1. tetragonal AuCu2Pd5 (space group I4/mmm), neutral N at an interstitial site (N_i), 32 atoms/cell: r²SCAN largest atomic shift in the host crystal 0.096 Å
2. trigonal CaSi4Sr (space group P-3m1), (11-20) surface plane, thickness t = 3.9 Å: HSE06 calculated lowest direct band-gap energy E_dir 0.556 eV
3. cubic InNi4Pd (space group F-43m), Cd-on-In substitution (CdIn), on 1 of 4 sublattice sites: PBEsol DOS near E_F (about ±0.4 eV) 1.215 states/eV per atom
4. PtIn2 (space group Fm-3m), Pb substituting for Pt, 1 in 8: PBEsol substitutional energy 2.0 eV
5. tetragonal CHf2N2Nb (space group I4mm), (110) surface plane, thickness t = 6.7 Å: r²SCAN+D3(BJ)-ATM+SOC DOS near E_F (about ±0.2 eV) 0.276 states/eV per atom
6. tetragonal Ge2MnVZr2 (space group P-4m2), Cr-on-Mn substitution (Cr_Mn), on 1 of 4 sublattice sites: PBEsol+DMFT maximum long-time d-shell magnetic moment in the paramagnetic phase 2.384 μ_B, maximum instantaneous local moment of a d shell 2.930 μ_B
7. orthorhombic AsCsS3 (space group Immm): PET-MAD-S 1.6 (machine-learned potential) V/N 32 A^3/atom
8. cubic TeTi3 (space group Pm-3n), neutral vacant Te site (VTe), 32 atoms/cell: HSE06 DOS near E_F (about ±0.4 eV) 0.973 states/eV per atom
9. rhombohedral BaGa2Pt (space group R-3m): SevenNet-l3i5 (machine-learned potential) Hill-averaged shear modulus G_H 17.30 GPa, Young's modulus (Voigt–Reuss–Hill average) 47.47 GPa, elastic stiffness c11 112.5 GPa, elastic stiffness c12 70.87 GPa, elastic stiffness c13 33.23 GPa, elastic stiffness c33 80.26 GPa
10. monoclinic Br3Cs2I (space group Cm): PET-OMAD-S (machine-learned potential) Hill-averaged shear modulus G_H 3.18 GPa, Young's modulus (Voigt–Reuss–Hill average) 8.49 GPa, highest Gamma-point phonon wavenumber of the calculated cell 193.9 cm-1, Poisson's ratio (Voigt–Reuss–Hill average) 0.334, polycrystalline longitudinal sound velocity 1.843 km s⁻¹, speed of sound (shear waves, polycrystal) 0.920 km s⁻¹
11. triclinic GeSi9Sn2 (space group P1): rev-vdW-DF2 calculated widest band gap in the vicinity of the Fermi level 0.337 eV, calculated E_LUMO − E_HOMO 0.337 eV
12. tetragonal Cu2MgS4Ti (space group I-4): PBEsol V/N 19 A^3/atom
13. tetragonal CuIn2MnS4 (space group I-42m), Al-on-Mn substitution (AlMn), on 1 of 4 sublattice sites: PBEsol unit-cell edge length a 5.618 Å, unit cell dimension c 11.22 Å, ⟨d⟩ from the doped site to its 4 NNs 2.301 Å, relative change in mean atomic volume 1.342 %
14. alpha-KLuO8W2, neutral interstitial K (K_i), 24 atoms/cell: r²SCAN calculated widest band gap in the vicinity of the Fermi level 3.297 eV, calculated E_LUMO − E_HOMO 0.000 eV
15. rhombohedral BaCd3HgSr (space group R3m): r²SCAN DOS near E_F (about ±0.4 eV) 0.662 states/eV per atom, mixing enthalpy with respect to F-43m BaSrHg4 and F-43m BaSrCd4 -9.939 meV per atom
16. Ta4AuC2As (space group P-6m2), (11-20) surface, 8.1 Å film: HSE06 work function 4.2 eV
17. cubic AlPt3 (space group Pm-3m), Ga-on-Al substitution (GaAl), on 1 of 8 sublattice sites: r²SCAN+SOC DOS near E_F (about ±0.4 eV) 0.565 states/eV per atom
18. LaScTiIr2 (space group I-4m2): MACE-MPA-0 (machine-learned potential) formation energy -0.8 eV/atom
19. tetragonal Al2NiPt (space group I-4m2), neutral vacant Ni site (VNi), 36-atom simulation cell, with respect to the elemental phases: LDA (remark: doubtful: it includes the strain energy of another functional's geometry) formation energy E_f 1.4 eV
20. rhombohedral Cs2Cu3F12Hf (space group R-3m), neutral interstitial F (F_i), 36-atom simulation cell, with respect to the elemental phases: r²SCAN (remark: not the ground state) formation energy E_f -1.1 eV
21. orthorhombic GaNiV4 (space group Cmmm), (100) surface plane, thickness t = 3.9 Å: PBEsol work function 4.5 eV
22. InSiTe3 (space group P-31m), Li substituting for In, 1 in 6: PBEsol+D3(BJ) (remark: doubtful: it includes the strain energy of another functional's geometry) substitutional energy 0.0 eV
23. cubic RhRuTi2 (space group Fm-3m), neutral H at an interstitial site (H_i), 32-atom simulation cell, with respect to the elemental phases: MACE-MPA-0 (machine-learned potential) formation energy E_f 0.1 eV
24. SrPt2In2 (space group P-1), Pb substituting for In (4-fold site), 1 in 12: HSE06 DOS near E_F (about ±0.4 eV) 0.391 states/eV per atom
25. monoclinic AsNbPTa (space group Cm): PET-MAD-S 1.6 (machine-learned potential) incompressibility 164 GPa
26. Ba5Ta4O15 (space group P-3m1), H substituting for O (site 3 of 3), 1 in 15: LDA (remark: doubtful) net spin magnetic moment per cell 0.001 μ_B, highest spin moment of any atom 0.000 μ_B
27. gamma-MoC (space group P-6m2): HISS DOS near E_F (about ±0.4 eV) 0.147 states/eV per atom
28. B2 NiMn (space group Pm-3m), W substituting for Mn, 12.5% W: PBEsol+DMFT maximum long-time d-shell magnetic moment in the paramagnetic phase 3.740 μ_B, maximum instantaneous local moment of a d shell 3.855 μ_B
29. monoclinic CuInSTe (space group Cc): HSE06 D_calc 5.444 g cm⁻³, average nearest-neighbor distance 2.452 Å, unit-cell edge length a 8.348 Å, unit-cell edge length b 8.349 Å, unit cell dimension c 7.259 Å, β angle of the conventional unit cell 125.4 deg
30. orthorhombic Mn4Sn4Y3 (space group Immm): PBEsol+DMFT maximum long-time d-shell magnetic moment in the paramagnetic phase 3.581 μ_B, maximum instantaneous local moment of a d shell 3.708 μ_B
31. monoclinic CdMgTe2 (space group C2/m), neutral Cd-on-Te antisite (CdTe) (next to 2 Cd and 4 Mg), 48-atom simulation cell, with respect to the elemental phases: r²SCAN formation energy E_f 1.7 eV
32. tetragonal Ni12ReW2 (space group I4/m): r²SCAN calculated band gap 0.0 eV